Formula	Space group	Case	Theory	Remark	E_vac − E_VBM [eV]
CdHgBr4	-	sheet	HSE06@PBE	-	7.86
NaCrSe2	-	(11-20) film, ~8 Å thick, indexed on the ordered crystal's axes	PBE	-	4.16
WSeTe	-	P substituting for Se in a sheet, 1 in 12	r²SCAN	doubtful	5.41
monoclinic ZnGeN2	P21/c, no. 14	(010) facet, 12.7 Å thick	r²SCAN	-	6.04